Computed values

Task: estimate the HSE06+D3(BJ) result for Pt3ZrTeSe7 (P3m1, trigonal) (+3% uniaxial strain along [11-20], other dimensions held).
Answer: DOS within ~0.4 eV of EF 0.150 states/eV per atom